DFT results

| Compound | Symmetry | Functional | Remark | Formation energy [eV per atom] |
|---|---|---|---|---|
| BiInRb2Br6 | R3, No. 146 | DFT-LDA | doubtful: it includes the strain energy of another functional's geometry | -1.36 |
| Ga6ScY | P4/mmm, No. 123 | mBEEF | doubtful: it includes the strain energy of another functional's geometry | -0.56 |
| Pt3La | Pm-3m, No. 221 | OFR2 | - | -0.86 |
| CuUP2 | I4/mmm, No. 139 | OFR2 | doubtful: it includes the strain energy of another functional's geometry | -0.66 |
| Ga2Sb4P5As | P3m1, No. 156 | PET-OMAD-S (machine-learned potential) | - | 0.09 |
| In4AlAsSb4 | R3m | r2SCAN meta-GGA | - | -0.26 |
| SbAl7As8 | Pmm2 | DFT (PBEsol) | - | -0.28 |
| C6H6IN | P21/m | SCAN | doubtful: it includes the strain energy of another functional's geometry | -0.05 |
| Na2ZnSiSe4 | I-4 | vdW-DF | doubtful: it includes the strain energy of another functional's geometry | -0.88 |
| zircon-type VScO4 | - | HSE06 hybrid DFT | - | -3.05 |
| AgGa2S3I | Cm | DFT-LDA | doubtful: it includes the strain energy of another functional's geometry | -0.64 |
| Bi2Sc2Sb2Se9 | Cm, No. 8 | optB88-vdW | doubtful: it includes the strain energy of another functional's geometry | -0.83 |
| PbSe2 | Pnma, No. 62 | LAK | doubtful: it includes the strain energy of another functional's geometry | -0.37 |
| ScPt6Ga | P4/mmm | optB88-vdW | doubtful: it includes the strain energy of another functional's geometry | -0.75 |
| MgHg2S3 | Cm | DFT-LDA | doubtful: it includes the strain energy of another functional's geometry | -0.65 |
| TaLa2N3O | Immm, No. 71 | MACE-MPA-0 (machine-learned potential) | - | -1.87 |
| AlZn2CuTe4 | Aem2, No. 39 | HSE06 hybrid DFT | - | -0.55 |
| CoIr2W | Amm2, No. 38 | DFT (PBEsol) | - | -0.27 |
| Co2MnHf3 | P-3m1, No. 164 | r2SCAN meta-GGA | doubtful: it includes the strain energy of another functional's geometry | -0.30 |
| Sn7Ge4Pb | P3m1, No. 156 | DFT-LDA | doubtful: it includes the strain energy of another functional's geometry | 0.08 |
| Zr2HfN | Immm, No. 71 | r2SCAN meta-GGA | - | -1.05 |
| SnCoAu2 | P4/mmm, No. 123 | HSE06 hybrid DFT | doubtful: it includes the strain energy of another functional's geometry | 0.10 |
| PbSnCdBeP4 | I-4, No. 82 | MACE-MPA-0 (machine-learned potential) | - | -0.05 |
| Pt7Co2 | Fmmm, No. 69 | r2SCAN meta-GGA | - | -0.13 |
| Mo3SnSe3Te5 | P3m1, No. 156 | rev-vdW-DF2 | - | -0.30 |
| SnAg2BeSe4 | I-4, No. 82 | MACE-MPA-0 (machine-learned potential) | - | -0.39 |
| Ti3Y5N8 | R-3m, No. 166 | DFT-LDA | doubtful: it includes the strain energy of another functional's geometry | -1.99 |
| Co5Ti3 | Cmmm, No. 65 | BEEF-vdW | doubtful: it includes the strain energy of another functional's geometry | -0.31 |
| ZnSn2MgTe4 | P2/m, No. 10 | HSE06 hybrid DFT | - | -0.42 |
| Ta2Zr2Se7Te | Pm, No. 6 | DFT-LDA | doubtful: it includes the strain energy of another functional's geometry | -0.98 |
| Al2AuPtLa | P4/nmm, No. 129 | PET-MAD-S 1.6 (machine-learned potential) | - | -1.05 |
| PtCs2Cl4IBr | I4mm, No. 107 | MACE-MPA-0 (machine-learned potential) | - | -1.29 |